Calculated properties

According to r²SCAN, Mn2FeB2 (Cmmm) has a minimum matching area on MgO(001) within 2% lattice mismatch of 71 Å² and a misfit strain for the best simple lattice match to MgO(001) of 3.5 %.